DFT results

compound; space group; case; functional; result; experiment
Ti4InC3; P63/mmc; spin-orbit: if heavy; phonons alone in r²SCAN, at 300 K; "phonon-limited electrical resistivity at 300 K 18.97 μΩ·cm; conduction-electron mean free path at 300 K calculated with r2SCAN plus any correction for spin-orbit interaction 12.5 nm"; -
TiMn₂Co₆Si₃; Immm; -; phonons alone in PBEsol, with the spins held in order, at 300 K; "phonon-limited electrical resistivity at 300 K 35.28 μΩ·cm; phonon-limited electron MFP at 300 K 7.9 nm"; -
Mg₂Cu₃Ga; R3̄m; spin-orbit: if heavy; phonons alone in r²SCAN, at 300 K; "phonon-limited electrical resistivity at 300 K 6.25 μΩ·cm; conduction-electron mean free path at 300 K calculated with r2SCAN plus any correction for spin-orbit interaction 21.5 nm"; -
MnAlB₄; P6/mmm; -; phonons alone in PBEsol, with the spins held in order, at 300 K; "phonon-limited electrical resistivity at 300 K 30.58 μΩ·cm; phonon-limited electron MFP at 300 K 5.9 nm"; -
Ti₃BeB₅; P6̄2m; spin-orbit: if heavy; phonons alone in r²SCAN, at 300 K; "phonon-limited electrical resistivity at 300 K 7.91 μΩ·cm; conduction-electron mean free path at 300 K calculated with r2SCAN plus any correction for spin-orbit interaction 19.2 nm"; -
Sc₂AlSi₂; Immm; spin-orbit: if heavy; phonons alone in r²SCAN, at 300 K; "phonon-limited electrical resistivity at 300 K 19.72 μΩ·cm; conduction-electron mean free path at 300 K calculated with r2SCAN plus any correction for spin-orbit interaction 8.4 nm"; -
ZrBeSi; P63/mmc; spin-orbit: if heavy; phonons alone in r²SCAN, at 300 K; "phonon-limited electrical resistivity at 300 K 14.67 μΩ·cm; conduction-electron mean free path at 300 K calculated with r2SCAN plus any correction for spin-orbit interaction 30.8 nm"; -
Ti2PN; P63/mmc; spin-orbit: if heavy; phonons alone in r²SCAN, at 300 K; "phonon-limited electrical resistivity at 300 K 21.28 μΩ·cm; conduction-electron mean free path at 300 K calculated with r2SCAN plus any correction for spin-orbit interaction 15.0 nm"; -
ScMgB₄; Immm; spin-orbit: if heavy; phonons alone in r²SCAN, at 300 K; "phonon-limited electrical resistivity at 300 K 24.09 μΩ·cm; conduction-electron mean free path at 300 K calculated with r2SCAN plus any correction for spin-orbit interaction 11.5 nm"; -
Nb₂AlC MAX phase; -; spin-orbit: if heavy; phonons alone in r²SCAN, at 300 K; "phonon-limited electrical resistivity at 300 K 16.16 μΩ·cm; conduction-electron mean free path at 300 K calculated with r2SCAN plus any correction for spin-orbit interaction 8.8 nm"; resistivity = 29.4 μΩ cm (ceramic)
NiGaGe; F4̄3m; spin-orbit: if heavy; phonons alone in r²SCAN, at 300 K; "phonon-limited electrical resistivity at 300 K 9.58 μΩ·cm; conduction-electron mean free path at 300 K calculated with r2SCAN plus any correction for spin-orbit interaction 10.0 nm"; -
HfMn₂FeCo₄; P4/mmm; -; phonons alone in PBEsol, with the spins held in order, at 300 K; "phonon-limited electrical resistivity at 300 K 14.56 μΩ·cm; phonon-limited electron MFP at 300 K 18.9 nm"; -